Task: estimate the r2SCAN result for Sr5BaO6 (C2/m).
Answer: r.m.s. amplitude of vibration of oxygen parallel to the a axis at 298 K 0.092 Å, RMS atomic displacement (O, b axis, 298 K) 0.092 Å and O c-axis RMS displacement at 298 K 0.093 Å

Task: estimate the r²SCAN+U result for FeAlO5P (P2_1/c).
Answer: r.m.s. amplitude of vibration of iron parallel to the a axis at 298 K 0.092 Å, RMS atomic displacement (Fe, b axis, 298 K) 0.079 Å, Fe c-axis RMS displacement at 298 K 0.083 Å, r.m.s. amplitude of vibration of aluminum parallel to the a axis at 298 K 0.075 Å, RMS atomic displacement (Al, b axis, 298 K) 0.072 Å and Al c-axis RMS displacement at 298 K 0.073 Å

Q: What does r2SCAN give for AlTi2N MAX phase?
A: The Ti c-axis RMS displacement at 298 K is 0.055 Å, the root mean square atomic displacement (Ti, ⊥ c, 298 K) is 0.054 Å, the Al c-axis RMS displacement at 298 K is 0.061 Å, the root mean square atomic displacement (Al, ⊥ c, 298 K) is 0.084 Å, the N c-axis RMS displacement at 298 K is 0.065 Å and the root mean square atomic displacement (N, ⊥ c, 298 K) is 0.057 Å.

Q: What does r²SCAN+rVV10 give for C6H8MnO4S2 (P2_12_12)?
A: The r.m.s. amplitude of vibration of manganese parallel to the a axis at 298 K is 0.137 Å, the RMS atomic displacement (Mn, b axis, 298 K) is 0.105 Å, the Mn c-axis RMS displacement at 298 K is 0.115 Å, the r.m.s. amplitude of vibration of hydrogen parallel to the a axis at 298 K is 0.225 Å, the RMS atomic displacement (H, b axis, 298 K) is 0.197 Å and the H c-axis RMS displacement at 298 K is 0.198 Å.

Q: What does r²SCAN+U give for CuCr2O4 (I41/amd)?
A: The Cu c-axis RMS displacement at 298 K is 0.149 Å, the root mean square atomic displacement (Cu, ⊥ c, 298 K) is 0.069 Å, the Cr c-axis RMS displacement at 298 K is 0.059 Å, the root mean square atomic displacement (Cr, ⊥ c, 298 K) is 0.057 Å, the O c-axis RMS displacement at 298 K is 0.069 Å and the root mean square atomic displacement (O, ⊥ c, 298 K) is 0.066 Å.

Q: What does r²SCAN+rVV10 give for Ca6P3N (R-3)?
A: The Ca c-axis RMS displacement at 298 K is 0.121 Å, the root mean square atomic displacement (Ca, ⊥ c, 298 K) is 0.102 Å, the P c-axis RMS displacement at 298 K is 0.123 Å, the root mean square atomic displacement (P, ⊥ c, 298 K) is 0.098 Å, the N c-axis RMS displacement at 298 K is 0.108 Å and the root mean square atomic displacement (N, ⊥ c, 298 K) is 0.097 Å.

Q: What does r²SCAN+U give for PtNiSr3O6 (R-3c)?
A: The Sr c-axis RMS displacement at 298 K is 0.078 Å, the root mean square atomic displacement (Sr, ⊥ c, 298 K) is 0.074 Å, the Ni c-axis RMS displacement at 298 K is 0.072 Å, the root mean square atomic displacement (Ni, ⊥ c, 298 K) is 0.088 Å, the Pt c-axis RMS displacement at 298 K is 0.052 Å and the root mean square atomic displacement (Pt, ⊥ c, 298 K) is 0.055 Å.

Task: estimate the r2SCAN result for SnMn2S4 (Cmmm).
Answer: r.m.s. amplitude of vibration of sulfur parallel to the a axis at 298 K 0.092 Å, RMS atomic displacement (S, b axis, 298 K) 0.089 Å and S c-axis RMS displacement at 298 K 0.089 Å

Q: What does r²SCAN+rVV10 give for ordered Mg0.4Cd0.2Zn0.4Te (I-4m2)?
A: The Te c-axis RMS displacement at 298 K is 0.119 Å and the root mean square atomic displacement (Te, ⊥ c, 298 K) is 0.119 Å.

Q: What does r2SCAN give for BaAs2O6 (P-31m)?
A: The Ba c-axis RMS displacement at 298 K is 0.071 Å, the root mean square atomic displacement (Ba, ⊥ c, 298 K) is 0.095 Å, the As c-axis RMS displacement at 298 K is 0.071 Å, the root mean square atomic displacement (As, ⊥ c, 298 K) is 0.057 Å, the O c-axis RMS displacement at 298 K is 0.084 Å and the root mean square atomic displacement (O, ⊥ c, 298 K) is 0.078 Å.

Q: What does r2SCAN give for Al2Sr2SiO7 (P2_1)?
A: The r.m.s. amplitude of vibration of silicon parallel to the a axis at 298 K is 0.066 Å, the RMS atomic displacement (Si, b axis, 298 K) is 0.065 Å, the Si c-axis RMS displacement at 298 K is 0.065 Å, the r.m.s. amplitude of vibration of oxygen parallel to the a axis at 298 K is 0.081 Å, the RMS atomic displacement (O, b axis, 298 K) is 0.088 Å and the O c-axis RMS displacement at 298 K is 0.088 Å.

Task: estimate the r2SCAN result for RbZn(HSeO3)2Br (P2/c).
Answer: r.m.s. amplitude of vibration of hydrogen parallel to the a axis at 298 K 0.171 Å, RMS atomic displacement (H, b axis, 298 K) 0.191 Å, H c-axis RMS displacement at 298 K 0.189 Å, r.m.s. amplitude of vibration of selenium parallel to the a axis at 298 K 0.128 Å, RMS atomic displacement (Se, b axis, 298 K) 0.130 Å and Se c-axis RMS displacement at 298 K 0.099 Å